Simulation summary

ωB97M-V/SMD//B3LYP-D4 with 12 explicit outer waters predicts that the reaction of [Ir(H<sub>2</sub>O)<sub>6</sub>]³⁺ with C<sub>3</sub>H<sub>3</sub>N<sub>2</sub>⁻ in water to give [Ir(C<sub>3</sub>H<sub>4</sub>N<sub>2</sub>)(OH)(H<sub>2</sub>O)<sub>4</sub>]²⁺ and H<sub>2</sub>O (ligand, in any protonation state: imidazole) (remark: this method missed its lab check; the method's mean absolute error on like measurements is 2.5 log units) has a log10 of the association constant at 25 °C of 24.7 and a standard reaction Gibbs energy at 25 °C of -141.3 kJ mol⁻¹. r2SCAN-D4/SMD//B3LYP-D4 with 12 explicit outer waters gives C<sub>2</sub>H<sub>3</sub>O<sub>2</sub>⁻ binding to [Ce(C<sub>2</sub>H<sub>3</sub>O<sub>2</sub>)<sub>2</sub>(H<sub>2</sub>O)<sub>6</sub>]⁺ in water to give [Ce(C<sub>2</sub>H<sub>3</sub>O<sub>2</sub>)<sub>3</sub>(H<sub>2</sub>O)<sub>4</sub>] with release of 2 H<sub>2</sub>O (ligand, in any protonation state: acetate) (remark: the same calculation in ωB97M-V/SMD missed its lab check; the method's mean absolute error on like measurements is 2.9 log units; Ce's f orbital was held fixed, which can move it by several kJ/mol) a log10 of the association constant at 25 °C of 1.0. LC-ωPBE-D3(BJ)/SMD//B3LYP-D4 with no outer waters predicts that the aqueous equilibrium [Mn(C2H8N2)(H2O)4]²⁺ + C2H8N2 ⇌ [Mn(C2H8N2)2(H2O)2]²⁺ + 2 H2O (ligand, in any protonation state: ethylenediamine) (remark: the same calculation in ωB97M-V/SMD missed its lab check; the method's mean absolute error on like measurements is 10.4 log units) has a log10 of the association constant at 25 °C of 9.3.